When p-type transport in Ba2CaSnS4 (P2/m, No. 10) is calculated with HSE06 + SOC, the Seebeck coefficient at 900 K (doping 1e+18 per cm³) is 728 μV/K, the Seebeck coefficient at 900 K (doping 1e+19 per cm³) is 530 μV/K, the Seebeck coefficient at 900 K (doping 1e+20 per cm³) is 335 μV/K and the Seebeck coefficient at 900 K (doping 1e+21 per cm³) is 152 μV/K. We ran r2SCAN on MgPd5P (P4/mmm, No. 123) and found that its plasma energy is 4.2 eV, its root mean square Fermi speed is 0.63 ×10⁶ m/s, its states of both spins at Fermi level is 0.25 per eV per atom, its electron phonon coupling lambda is 0.18, its transport electron phonon coupling is 0.18 and its phonon energy below which half of the transport coupling lies is 16 meV. We ran r²SCAN+rVV10 on Ge2SeS3 (Cm, No. 8) (remark: without LO-TO splitting) and found that its top optical phonon is 439 cm-1. When W2MoTe2Se4 (P3m1, No. 156) is calculated with r²SCAN+rVV10, the energy of formation is -0.47 eV/atom. We ran HSE06 + SOC on p-type transport in K2Mg(H2P2O7)2·2H2O (P-1, No. 2) (remark: The holes are so heavy that they may hop rather than move in bands, which the calculation assumes) and found that its Seebeck coefficient at 300 K (doping 1e+18 per cm³) is 774 μV/K, its Seebeck coefficient at 300 K (doping 1e+19 per cm³) is 576 μV/K, its Seebeck coefficient at 300 K (doping 1e+20 per cm³) is 377 μV/K and its Seebeck coefficient at 300 K (doping 1e+21 per cm³) is 174 μV/K. We ran r²SCAN+rVV10 on K3Al2As3 (P2_1/m, No. 11) and found that its nearest neighbours (Al–As) is 2.44 Å and its nearest neighbours (K–As) is 3.26 Å. When CuBS2 (I-42d, No. 122) is calculated with r2SCAN, the highest polar longitudinal frequency is 683 cm-1. When electrons in Sr4SbPO (I4mm) is calculated with HSE06 + SOC, the Seebeck coefficient at 900 K (doping 1e+18 per cm³) is -506 μV/K, the Seebeck coefficient at 900 K (doping 1e+19 per cm³) is -311 μV/K and the Seebeck coefficient at 900 K (doping 1e+20 per cm³) is -140 μV/K.